First-principles data

Calculations on K1 Nb2 O6 Rb1 in #99 (m/n superlattice, m = 1, n = 1) with MACE-MPA-0 (machine-learned potential) yield a Voigt–Reuss–Hill shear modulus of 21.86 GPa, a Young's modulus E in the Hill approximation of 55.84 GPa, an elastic stiffness c11 of 167.3 GPa, an elastic stiffness c12 of 40.54 GPa, an elastic stiffness c13 of 33.76 GPa and an elastic stiffness c33 of 22.11 GPa.
Calculations on Hf1 Pd1 Si4 Ti1 Zr1 in #6 (m/n superlattice, m = 1, n = 1) with PET-OMat-S (machine-learned potential) yield a Voigt–Reuss–Hill shear modulus of 47.39 GPa, a Young's modulus E in the Hill approximation of 127.2 GPa and a highest zone-center phonon frequency of the computed cell of 404.8 cm-1.
With PET-OMat-S (machine-learned potential), we obtain for Ta2WCo in Fm-3m a Voigt–Reuss–Hill shear modulus of 91.00 GPa, a Young's modulus E in the Hill approximation of 237.9 GPa, an elastic stiffness c11 of 319.0 GPa, an elastic stiffness c12 of 149.3 GPa, an elastic stiffness c44 of 95.38 GPa and a highest zone-center phonon frequency of the computed cell of 193.8 cm-1.
With PET-OMat-S (machine-learned potential), we obtain for C2 N2 Nb1 Ta1 Zr2 in #6 (m/n superlattice, m = 1, n = 1) a Voigt–Reuss–Hill shear modulus of 147.8 GPa, a Young's modulus E in the Hill approximation of 371.9 GPa, a Hill-averaged Poisson ratio of 0.258, a longitudinal acoustic velocity (polycrystalline average) of 7.124 km/s, a transverse sound velocity v_t of the polycrystalline aggregate of 4.067 km/s and a Debye temperature from elastic wave velocities of 590.9 K.
Calculations on Cl6 Cs1 Rb1 Sn1 in #216 (m/n superlattice, m = 1, n = 1) with PET-OMat-S (machine-learned potential) yield a Voigt–Reuss–Hill shear modulus of 4.65 GPa, a Young's modulus E in the Hill approximation of 11.88 GPa, a highest zone-center phonon frequency of the computed cell of 282.1 cm-1, a Hill-averaged Poisson ratio of 0.277, a longitudinal acoustic velocity (polycrystalline average) of 2.221 km/s and a transverse sound velocity v_t of the polycrystalline aggregate of 1.234 km/s.
With PET-OMAD-S (machine-learned potential), we obtain for As2 Ga3 In1 P1 Sb1 in #6 (m/n superlattice, m = 1, n = 1) a Voigt–Reuss–Hill shear modulus of 31.11 GPa, a Young's modulus E in the Hill approximation of 79.37 GPa and a highest zone-center phonon frequency of the computed cell of 306.2 cm-1.
Calculations on CuAu-ordered Ga2AsP (m/n superlattice, m = 1, n = 1) with LDA yield a Voigt–Reuss–Hill shear modulus of 48.62 GPa, a Young's modulus E in the Hill approximation of 122.2 GPa, a Hill-averaged Poisson ratio of 0.257, a hardness (Vickers, empirical estimate) of 7.341 GPa, a longitudinal acoustic velocity (polycrystalline average) of 5.558 km/s and a transverse sound velocity v_t of the polycrystalline aggregate of 3.178 km/s.
Calculations on Ni3 S1 Se1 in #155 (m/n superlattice, m = 2, n = 2) with PET-OMat-S (machine-learned potential) yield a Voigt–Reuss–Hill shear modulus of 45.71 GPa, a Young's modulus E in the Hill approximation of 121.1 GPa, an elastic stiffness c11 of 195.4 GPa, an elastic stiffness c12 of 108.4 GPa, an elastic stiffness c13 of 66.18 GPa and an elastic stiffness c33 of 174.4 GPa.
With GFN1-xTB (tight binding), we obtain for Al4 As1 P2 Sb1 in #82 a Voigt–Reuss–Hill shear modulus of 31.46 GPa, a Young's modulus E in the Hill approximation of 82.27 GPa, an elastic stiffness c11 of 97.98 GPa, an elastic stiffness c12 of 57.14 GPa, an elastic stiffness c13 of 58.45 GPa and an elastic stiffness c33 of 96.63 GPa.
Calculations on Al2 As3 Ga2 Sb1 in #160 with SevenNet-0+D3(BJ) (machine-learned potential) yield a Voigt–Reuss–Hill shear modulus of 22.63 GPa, a Young's modulus E in the Hill approximation of 60.32 GPa, an elastic stiffness c11 of 94.67 GPa, an elastic stiffness c12 of 43.92 GPa, an elastic stiffness c13 of 40.33 GPa and an elastic stiffness c33 of 102.5 GPa.
With PET-OMAD-S (machine-learned potential), we obtain for As2 Ga3 In1 Sb2 in #6 a Voigt–Reuss–Hill shear modulus of 27.19 GPa and a Young's modulus E in the Hill approximation of 69.63 GPa.
With vdW-DF, we obtain for Ge1 Si2 in #141 a Voigt–Reuss–Hill shear modulus of 56.42 GPa, a Young's modulus E in the Hill approximation of 133.3 GPa, an elastic stiffness c11 of 151.6 GPa, an elastic stiffness c12 of 15.69 GPa, an elastic stiffness c13 of 41.70 GPa and an elastic stiffness c33 of 126.1 GPa.
With MACE-MPA-0 (machine-learned potential), we obtain for HgAlGaS4 in P2 (2 + 2 superlattice) a Voigt–Reuss–Hill shear modulus of 21.23 GPa and a Young's modulus E in the Hill approximation of 54.22 GPa.
With PBE+D3(BJ), we obtain for Mo2 S2 Se1 Te1 in #160 (m/n superlattice, m = 2, n = 2) a Voigt–Reuss–Hill shear modulus of 41.69 GPa, a Young's modulus E in the Hill approximation of 101.5 GPa, an elastic stiffness c11 of 194.7 GPa, an elastic stiffness c12 of 46.29 GPa, an elastic stiffness c13 of 18.57 GPa and an elastic stiffness c33 of 64.92 GPa.
Calculations on Sb3AlP4 in Pmm2 with MACE-MPA-0 (machine-learned potential) yield a Voigt–Reuss–Hill shear modulus of 19.31 GPa, a Young's modulus E in the Hill approximation of 50.56 GPa, a highest zone-center phonon frequency of the computed cell of 316.3 cm-1, a Hill-averaged Poisson ratio of 0.309, a longitudinal acoustic velocity (polycrystalline average) of 3.861 km/s and a transverse sound velocity v_t of the polycrystalline aggregate of 2.029 km/s.
Calculations on Co1 Ir1 Si2 in #26 with MACE-MPA-0 (machine-learned potential) yield a Voigt–Reuss–Hill shear modulus of 86.06 GPa, a Young's modulus E in the Hill approximation of 223.8 GPa and a highest zone-center phonon frequency of the computed cell of 412.3 cm-1.
With PET-OMat-S (machine-learned potential), we obtain for As1 B4 N2 P1 in #160 (m/n superlattice, m = 1, n = 1) a Voigt–Reuss–Hill shear modulus of 142.4 GPa, a Young's modulus E in the Hill approximation of 342.8 GPa, an elastic stiffness c11 of 338.6 GPa, an elastic stiffness c12 of 108.7 GPa, an elastic stiffness c13 of 83.80 GPa and an elastic stiffness c33 of 532.0 GPa.
Calculations on Ag2 Th1 in #191 with PET-OMat-S (machine-learned potential) yield a Voigt–Reuss–Hill shear modulus of 29.89 GPa, a Young's modulus E in the Hill approximation of 79.90 GPa, an elastic stiffness c11 of 138.0 GPa, an elastic stiffness c12 of 69.07 GPa, an elastic stiffness c13 of 58.19 GPa and an elastic stiffness c33 of 100.2 GPa.
With PET-OMat-S+D3(BJ) (machine-learned potential), we obtain for In3GaTe2S2 in P3m1 a Voigt–Reuss–Hill shear modulus of 14.55 GPa, a Young's modulus E in the Hill approximation of 37.39 GPa, an elastic stiffness c11 of 63.81 GPa, an elastic stiffness c12 of 21.42 GPa, an elastic stiffness c13 of 13.91 GPa and an elastic stiffness c33 of 41.95 GPa.
Calculations on gallium(III) antimonide with optB86b-vdW (remark: doubtful) yield a Voigt–Reuss–Hill shear modulus of 28.36 GPa, a Young's modulus E in the Hill approximation of 71.11 GPa, an elastic stiffness c11 of 74.76 GPa, an elastic stiffness c12 of 34.84 GPa, an elastic stiffness c44 of 35.88 GPa and a Hill-averaged Poisson ratio of 0.254. When it is measured, the shear modulus is 34 GPa (polycrystal, 298 K), the Young's modulus is 76 GPa (sphalerite), the C11 is 88.87 GPa (single crystal, 293 K, ultrasonic), the C12 is 40.33 GPa (cubic, single crystal, 298 K), the C44 is 43.2 GPa (zinc blende, 300 K) and the Poisson's ratio is 0.31 (zincblende).
With Stillinger-Weber (force field), we obtain for Cd3 Hg1 S2 Te2 in #156 a Voigt–Reuss–Hill shear modulus of 23.59 GPa, a Young's modulus E in the Hill approximation of 60.88 GPa, an elastic stiffness c11 of 76.18 GPa, an elastic stiffness c12 of 31.46 GPa, an elastic stiffness c13 of 32.31 GPa and an elastic stiffness c33 of 92.91 GPa.
Calculations on CsCl-type muriate of potash with LDA yield a Voigt–Reuss–Hill shear modulus of 16.06 GPa, a Young's modulus E in the Hill approximation of 40.74 GPa, an elastic stiffness c11 of 63.20 GPa, an elastic stiffness c12 of 12.29 GPa, an elastic stiffness c44 of 11.70 GPa and a Hill-averaged Poisson ratio of 0.268. Measurements on KCl (Fm-3m) find a shear modulus of 9.9 GPa (single crystal, geometric mean [C44(C11-C12)/2]^1/2 from single-crystal stiffnesses) and a Young's modulus of 24 GPa (single crystal, 298 K, forged). Measurements on KCl (rock salt, Fm-3m) find a Poisson's ratio of 0.273 (single crystal, 298 K, Hill average of single-crystal elastic constants, ultrasonic pulse).
Calculations on Cd3 Hg1 S1 Se1 Te2 in #156 (m/n superlattice, m = 1, n = 1) with PET-MAD-S 1.6 (machine-learned potential) yield a Voigt–Reuss–Hill shear modulus of 11.05 GPa, a Young's modulus E in the Hill approximation of 30.58 GPa, an elastic stiffness c11 of 60.55 GPa, an elastic stiffness c12 of 36.79 GPa, an elastic stiffness c13 of 31.42 GPa and an elastic stiffness c33 of 73.94 GPa.
With PET-MAD-S 1.6 (machine-learned potential), we obtain for F4 Nb1 S2 Ta1 in #123 (m/n superlattice, m = 1, n = 1) a Voigt–Reuss–Hill shear modulus of 42.45 GPa, a Young's modulus E in the Hill approximation of 112.6 GPa, an elastic stiffness c11 of 254.1 GPa, an elastic stiffness c12 of 26.34 GPa, an elastic stiffness c13 of 18.16 GPa and an elastic stiffness c33 of 343.5 GPa.